Simulation summary

crystal	symmetry	case	method	remark	result
a bilayer of ZrSSe (Se-Zr-S from the bottom) on ZrSe2 in AbC AbC stacking	-	sites lettered from the bottom, anions in capitals, strained to a common lattice	optB86b-vdW	not checked against measurements	dipole potential step (upper vacuum relative to lower vacuum) 45.8 mV; in-plane rigid-layer mode frequency 19.6 cm⁻¹; interlayer breathing mode frequency in the rigid-layer approximation 35.4 cm⁻¹
aqueous-phase Si–O bond scission in the SiO2 cluster model Si(OSiH3)(OH)F-OSiH3 by HF in the presence of HCl	-	3 further explicit waters, etchant at 1 mol/L, its parts already together, associative path	LC-ωPBE-D3(BJ)/SMD//B3LYP-D4	this method missed its lab check	largest free energy barrier at 25 °C measured from the reactants or any preceding minimum 56.4 kJ/mol; log10(k_Eyring/s⁻¹) per bond at 25 °C with 1 mol/L pre-associated etchant 2.9
TiSi (titanium monosilicide)	Pnma	vacancy-mediated Be diffusion, on Si's site, paired with a vacancy of Si, axes b < c < a	r2SCAN	-	net Bader charge of the Be atom in the transition state 0.28 e; Be magnetic moment at the saddle point 0 μ_B; defect relaxation volume in the saddle-point configuration 1.0 Å3; minimum Be-Si distance at the transition state 2.20 Å; minimum Be-Ti distance at the transition state 2.35 Å
a-As2Se3	-	reaction As-Se + H2 → As-H + H-Se of one molecule with one As-Se bond, at one 2.42 Å bond picked as typical, with the attacked As bonded to 3 Se, and the leaving Se to 2 As at an angle of 91° to the bond	PBE0-D3(BJ) on r2SCAN+rVV10 geometries	a learned potential made the glass; the attacked bond doesn't fully break	calculated band gap Eg at Γ for the transition structure 2.49 eV; calculated band gap Eg of the simulation cell (Γ point, product) 2.19 eV
amorphous 1:3:6 indium-gallium-zinc oxide	-	Zn atom (bonded to 4 O; 3.59 Å from the defect) at an O vacancy holding one H (charge -1; as H on metal; the missing O was bonded to 1 Ga and 2 Zn; nearest metals Ga at 1.8 Å, Zn at 1.9 Å, Zn at 2.5 Å, Ga at 2.9 Å and Zn at 3.4 Å)	HSE06 on r2SCAN geometries	such values missed their lab check; a learned potential made the glass; it may ionize in a larger cell; metals trap two of the electrons, and in HSE06 such forms are almost never as stable as charge +1	⁶⁷Zn C_Q -18.0 MHz
individual Sn atom on the (111) surface of Cu	-	-	RPBE	the same calculation in r2SCAN+rVV10 missed its lab check on barriers	minimum activation energy for surface diffusion by hopping 0.044 eV
rhombohedral lanthanum aluminum oxide	-	Mg_Al-H_i, charge 0	r2SCAN	-	O Bader charge (one atom, 3.7 Å from the defect center) -1.56 e; La Bader charge (one atom, 3.9 Å from the defect center) 2.14 e; La Bader charge (one atom, 4.0 Å from the defect center) 2.14 e; Al Bader charge (one atom, 4.2 Å from the defect center) 2.51 e; Al Bader charge (one atom, 4.6 Å from the defect center) 2.51 e
hydroxylated α-Al2O3(0001), with 15.3 bridging OH per nm²	-	loss peak (mostly the antisymmetric C-H stretch of CH3 bonded to Si) in the infrared difference spectrum (after less before, reacting groups only, field normal to the surface, 20 cm-1 line width) of the step O-SiMe3* + ZnEt2 → O-ZnEt* + SiMe3Et (earlier: SiMe3(NMe2) binds at O-H and loses NMe2 as HNMe2), 1.4 nm² cell	r2SCAN+rVV10	not checked against measurements; the product may have lower forms	lost infrared intensity, normalised to one cell and quoted for a single line of matching height 30 km/mol
α-cristobalite SiO2(101) with 4.9 Cl per nm²	-	etch step (*O)SiCl3 + HCl(g) → *OH + SiCl4(g) (HCl breaking the last Si-O back bond; once the site has reacted with 2 HCl), 1.63 nm² cell	RPBE//r2SCAN+rVV10	not checked against measurements	adsorption energy ΔE_ads of the unreacted species (more negative = more strongly bound) 0.06 eV; E(separated products) − E(separated reactants) -0.51 eV; E(separated products) − E(separated reactants) at the best site found -0.55 eV; reaction energy before product desorption (relative to isolated reactants) -0.12 eV; desorption energy E_des of the volatile product -0.39 eV
bare wurtzite ZnO(10-10)	-	ordered monolayer of the carboxylic acid C5H10O2 (R-COOH → RCOO* + H*, R = butyl, H* on a surface anion)	optB88-vdW on rev-vdW-DF2 geometries	this kind of calculation missed its lab check	molecular areal density of lowest energy per molecule (candidates 2.98, 3.98 and 4.47) 2.98 molecules/nm²
AlI3–Br bond-breaking step AlBrI3* → AlI3* + Br* on Al-terminated D023-ZrAl3(110)	-	-	r2SCAN+rVV10//rev-vdW-DF2	the same calculation in rev-vdW-DF2 missed its lab check; only an estimate, as no saddle converged; further bonds break past the saddle	activation energy from the adsorbed reactant 0.64 eV
α-arsenic(III) telluride	-	point defect Fe_As, on the 4i site with 6 Te neighbours at a mean 2.88 Å	HSE06	this charge state isn't settled	closest iron–tellurium distance, charge state 0 2.61 Å; magnitude of the Fe displacement from its lattice site for defect charge 0 0.14 Å; closest iron–tellurium distance, charge state -1 2.75 Å; magnitude of the Fe displacement from its lattice site for defect charge -1 0.11 Å
oxidation by H2O2 in the presence of F⁻ in water of the Si-C bond of Si(OH)2F-CH2SiH3, a molecular model of SiC or SiCO	-	3 further explicit waters, etchant at 1 mol/L, its parts already together, multistep oxidation	ωB97M-V/C-PCM//B3LYP-D4	this method missed its lab check; probably too high, as this functional overestimates saddles with a long O-O bond	largest free energy barrier at 25 °C measured from the reactants or any preceding minimum 141.3 kJ/mol; log10(k_Eyring/s⁻¹) per bond at 25 °C with 1 mol/L pre-associated etchant -12.0
CH3OH* on Hf/N-terminated HfN(100)	-	-	detailed balance with unit sticking on rev-vdW-DF2	this method missed its lab check on binding energies	log10(kd/s⁻¹) for desorption at 200 °C 7.2; log10(kd/s⁻¹) for desorption at 300 °C 8.7; log10(kd/s⁻¹) for desorption at 400 °C 9.7
bare Ru(0001) surface	-	band of the wag of CH2 bonded to three Ru (one mode per cell) at the reacting site after the step Me* → CH2* + H* (earlier: Me is adsorbed alone), 1.0 nm² cell	PBEsol	such values missed their lab check in r2SCAN+rVV10; the product may have lower forms	harmonic frequency 650 cm⁻¹
reaction Al(N(CH3)2)3* → Al(N(CH3)2)2* + N(CH3)2* on Al/Ni-terminated NiAl(110) precovered with 3.0 (Cp) per nm²	-	1.64 nm² cell	harmonic transition-state theory on RPBE//rev-vdW-DF2	the layer rearranges into a higher form than its reference, and a lower one may exist; may be too fast, as any rise to the separated fragments isn't counted; the reactant is unbound in this method, so this means little	decadic logarithm of the forward rate coefficient in s⁻¹ at 200 °C -10.2; decadic logarithm of the forward rate coefficient in s⁻¹ at 300 °C -6.7; decadic logarithm of the forward rate coefficient in s⁻¹ at 400 °C -4.3
BN	F-43m	Si on B's site next to a vacancy of B, in its lowest form at each charge	HSE06	not checked against measurements	P_min (q = 0), lowest principal value of the elastic dipole tensor Pij (P > 0 for expansion) 16.1 eV; second-largest principal component of the elastic dipole tensor for charge state 0 (positive if the defect expands the lattice) 17.2 eV; highest principal component of the elastic dipole tensor, P_max (charge state 0, positive for expansion of the host) 24.7 eV
O vacancy near the amorphous SiO2/β-Ga2O3(010) interface	-	1.5 Å into the amorphous SiO2 from interface 1, at a site bonded to 2 Si	HSE06	one site in one model; a metastable level; includes a wider rearrangement of the stack; this method missed its lab check; includes rebonding	1D configuration coordinate offset ΔQ, charge states +1/0 19.5 amu^½ Å
a free-standing (100) film of 6 cation layers cut from polar orthorhombic (Pca21) Hf0.5Zr0.5O2	-	polar axis c, Hf and Zr in alternate planes, 1×2 cell, bare, doped with 2 Lu for Hf and 1 O vacancy per 51 Å² cell, dopants in the outermost cation layer at the face with the lower vacuum level before doping	r2SCAN+rVV10	not checked against measurements; the doped film is only metastable; the k-mesh can miss a band edge; 4f levels left out	surface ionization energy, face with the higher undoped-film vacuum level 7.58 eV; ionisation energy at the face with the lower vacuum level before doping 6.72 eV; electron affinity on the side that had the higher vacuum level in the undoped film 3.94 eV; χ at the face whose vacuum level was lower before doping 3.07 eV; calculated energy gap (counting any surface states) 3.65 eV
the reaction CH3CH* → CH3C* + H* on Ir(100)	-	-	rev-vdW-DF2	not checked against measurements	energy of reaction with all species adsorbed separately -0.82 eV
TiO2	I41/amd	anatase structure, in tension along [100], other stresses relaxed	PBEsol	past the first instability in r2SCAN	true stress σ at a tensile strain of 5% 11.1 GPa; true stress σ at a tensile strain of 7.5% 15.7 GPa; true stress σ at a tensile strain of 10% 19.4 GPa; true stress σ at a tensile strain of 12.5% 21.9 GPa; true stress σ at a tensile strain of 15% 23.6 GPa; true stress σ at a tensile strain of 17.5% 24.7 GPa
Rh(acac)(CO)2 adsorbed on Rh(211) precovered with 7.3 CO per nm²	-	1.78 nm² cell, acac: acetylacetonate	optB88-vdW//rev-vdW-DF2	the same calculation in rev-vdW-DF2 missed its lab check on clean surfaces	adsorption energy E_ads (negative = bound) -2.40 eV
aqueous oxidation of the Si-Si bond of Si(OH)-Si at a corner of a ten-atom cage cut from silicon and capped with H, as on a (111) face (a cluster model of silicon) by H2SO5	-	3 further explicit waters, etchant at 1 mol/L, its parts already together, multistep oxidation	ωB97M-V/SMD//B3LYP-D4	this method missed its lab check	electronic energy of the pre-reaction complex with respect to the separated reactants -43.4 kJ/mol; TS1 electronic energy relative to infinitely separated reactants (Si-O bond forming, 2 H transfers) 29.6 kJ/mol; electronic energy of the intermediate (IM, adduct) relative to the separated-reactant asymptote 27.5 kJ/mol; electronic energy of the second transition state relative to the separated reactants (Si-O forms, Si-Si breaks, O-O breaks and 2 H transfers) 44.1 kJ/mol; E_elec(PC) rel. to isolated reactants -556.1 kJ/mol
amorphous In-Ga-Zn oxide (In:Ga:Zn = 1:4:1)	-	Ga atom (bonded to 5 O; 2.61 Å from the defect) at interstitial H (charge -1; as H on metal; nearest metals Ga at 1.5 Å, Ga at 2.6 Å, Ga at 2.6 Å, In at 2.9 Å and Zn at 3.2 Å)	r2SCAN	such values missed their lab check; a learned potential made the glass; usually not the lowest form at this charge; includes a lasting rearrangement of the glass	NQCC C_Q for Ga-71 20.2 MHz; asymmetry parameter η of the electric field gradient tensor 0.24
ZnTe (zinc telluride)	-	V_Zn-H_i, charge -1, C3v symmetry, local vibrational mode: the highest of 2, mainly a stretch of Te-H	RPBE at r2SCAN's lattice	-	harmonic vibrational frequency (64-site supercell, single k-point) 1896 cm⁻¹
hydroxylated hexagonal La2O3(0001) (10.0 OH/nm²)	-	surface O atom (bonded to 3 La, and to C of the adsorbate; 0.3 Å below the adsorbate-free surface's top heavy atom) beside intact adsorbed acetylacetone (enol), coverage 0.83 per nm²	HSE06 ΔSCF on r2SCAN+rVV10 geometries	its lab check passed, but had no case like this; one of several forms of this termination; the surface is metastable, as it has a lower form; the substrate's O line converged slowly; at best metastable, as a reacted form is lower; a bond of the surface opens; a little less sure, as it converged slowly	ΔEB(O 1s) relative to the substrate line 1.91 eV
hydroxylated (001) face of monoclinic-phase HfO2 bearing 7.6 bridging OH groups per square nanometer	-	F atom (bonded to 2 Hf of the surface) of reacted XeF2 (split into Xe (with no bond to the surface) and 2 × F (on Hf)), coverage 0.95 per nm²	r2SCAN on r2SCAN+rVV10 geometries	other products may be lower	ground-state q_Bader(F) -0.72 e; net Bader charge of the core-ionized fluorine atom, core-hole charge included 0.00 e; adsorbate Bader electron gain in the core-hole state (overstates charge transfer) 0.26
In-Zn-O in the amorphous phase (In:Zn at. ratio 1:2)	-	O atom (bonded to 2 In and 2 Zn; 3.65 Å from the defect) at interstitial H (charge -1; as H on metal; nearest metals Zn at 1.7 Å, Zn at 1.8 Å, In at 2.9 Å, Zn at 3.0 Å and Zn at 3.2 Å)	HSE06 on r2SCAN geometries	such values missed their lab check; a learned potential made the glass; usually not the lowest form at this charge	C_Q(¹⁷O) 1.68 MHz
the gas-phase protolysis B(CH3)2(OCH3) + CH3OH → B(CH3)(OCH3)2 + CH4	-	-	transition-state theory with Eckart tunneling on r2SCAN-D4//ωB97X-D3(BJ)	the same calculation in ωB97M-V missed its lab check on rates	log10 of the bimolecular rate constant in cm³/(molecule·s) at 100 °C (high-pressure limit) -28.8; log10 of the bimolecular rate constant in cm³/(molecule·s) at 200 °C (high-pressure limit) -26.0; log10 of the bimolecular rate constant in cm³/(molecule·s) at 300 °C (high-pressure limit) -24.1; log10 of the bimolecular rate constant in cm³/(molecule·s) at 400 °C (high-pressure limit) -22.6
cubic SrTiO3 (Pm-3m) with Nb on 12.5% of the Ti sites (2.1×10²¹ cm⁻³)	-	periodic array of neutral dopants, at the undoped r2SCAN lattice, no spin-orbit coupling	r2SCAN	not checked against measurements; forms that distort the whole host were lower	Fermi level relative to the conduction band minimum 0.264 eV
amorphous 5:1:6 indium-gallium-zinc oxide	-	Zn atom (bonded to 5 O; 3.98 Å from the defect) at an O vacancy holding one H (charge +1; as H on metal; the missing O was bonded to 4 Zn; nearest metals Zn at 1.9 Å, Zn at 1.9 Å, Zn at 1.9 Å, Zn at 2.2 Å and Ga at 3.4 Å)	HSE06 on r2SCAN geometries	such values missed their lab check; a learned potential made the glass	⁶⁷Zn C_Q 18.5 MHz
thermal ALD of MoSi2 on Mo/Si-terminated tetragonal MoSi2(110) from MoO2Cl2, then Si2Cl6, then H2	-	doses: 10 Pa for 2 s then 100 Pa for 10 s then 100 Pa for 10 s, with 5 s purges	a mean-field microkinetic model on r2SCAN+rVV10//rev-vdW-DF2 (worse than guessing on published processes)	this model missed its lab check; some by-products' volatility is assumed; self-limited growth, with solid SiO2 favoured	net per-cycle Mo growth at 300 °C 0.33 atoms/nm²; net per-cycle Si growth at 300 °C 0.67 atoms/nm²; net per-cycle Mo growth at 400 °C 2.4 atoms/nm²; net per-cycle Si growth at 400 °C 4.9 atoms/nm²